Within r2SCAN+D3(BJ), A7 phosphorus (R-3m) is found to have a DOS within ~0.4 eV of E_F of 0.163 states/eV per atom. A (110)-cut slab of CoHf (thickness ~9 Å, Sn replacing the outermost Hf atoms) was studied in PBE, where its theoretical energy gap equals 0.00 eV.